Computed values

The reaction Mo(CO)6 → Mo(CO)5* + CO at a full inhibitor layer of octylphosphonic acid (bound by OctPO3H2 + OH* → PC8H18O3* + H2O; 4.1 per nm²) on amorphous SiO2 with 4.1 OH per nm² (1.45 nm² cell, gas at 10 Pa) was studied in transition-state theory on r2SCAN+rVV10 (remark: not checked against measurements; from a constrained structure, not a true saddle; one patch of a glass that a learned potential made; the final products' energy is unknown; the slab has a lower form; with estimated vibrations), where its log10 of net reaction events per site per second at 150 °C, disregarding competing reactions equals -66.8, its log10 of net reaction events per site per second at 250 °C, disregarding competing reactions equals -54.1 and its log10 of net reaction events per site per second at 350 °C, disregarding competing reactions equals -45.5.
Within transition-state theory on r2SCAN+rVV10, the reaction [C4H9S]* + Hf(NMe2)4 → NMe2* + [C4H9S]Hf(NMe2)3 (Hf(NMe2)4 = tetrakis(dimethylamido)hafnium) at a full inhibitor layer of butanethiol (bound by BuSH → C4H9S* + H*; 4.4 per nm²), less one molecule per cell, on bare NiSi(010), in the setting Pnma, whose b is the shortest axis (1.13 nm² cell, gas at 10 Pa) (remark: not checked against measurements; crowded by its periodic images; from a constrained structure, not a true saddle; other bonds change too; the reference layer relaxed to a lower form; the slab has a lower form; with estimated vibrations) is found to have a log10 of net reaction events per site per second at 150 °C, disregarding competing reactions of -22.1, a log10 of net reaction events per site per second at 250 °C, disregarding competing reactions of -19.2 and a log10 of net reaction events per site per second at 350 °C, disregarding competing reactions of -17.3.